BaKSb (space group P4/nmm) by PBEsol => conduction-band effective mass 0.26 m_0
In2Li2TeSe3 (space group C2) by PBEsol => conduction-band effective mass 0.20 m_0
Bi3Ga2AlRb3H3 (space group R3) by HISS+SOC (remark: doubtful: the gap is so narrow that the bands may be inverted) => conduction-band effective mass 0.03 m_0
Al4In3P4As3 (space group R3m) by rMS-RPBEl => conduction-band effective mass 0.36 m_0
BiCa3BrCl2 (space group P4/mmm) by rVV10 => conduction-band effective mass 0.40 m_0
V2YLaO8 (space group I-4m2) by PBEsol => conduction-band effective mass 1.15 m_0
RbLiZnSe2 (space group I-4m2) by TASK => conduction-band effective mass 0.29 m_0
Ga5InAs6 (space group R3) by r²SCAN => conduction-band effective mass 0.05 m_0